First-principles data

Task: estimate the evGW0@PBEsol result for C₁₀H₄Cl₂N₂S [P1̄].
Answer: computed band gap 3.55 eV